Calculated properties

formula; space group; system; method; remark; result
HfZrO4; Pc; pair made of the hydrogen interstitial and aluminum replacing zirconium (H_i–Al_Zr), total magnetic moment 0 μB for q = 0 and 1 μB for q = -1; HSE06; "one charge is never the lowest (negative U); such energies were too low in their lab check"; E_opt (vertical), electron photoionization to the conduction band from charge -1 1.33 eV
MgO; -; boron replacing magnesium (B_Mg), total magnetic moment 1 μB for q = 0 and 0 μB for q = -1; DD-r2SCAN; "a lower electronic state was found; such values missed their lab check"; "E_opt (vertical), electron photoionization to the conduction band from charge -1 4.24 eV; vertical emission energy for radiative hole capture at charge state -1 4.38 eV"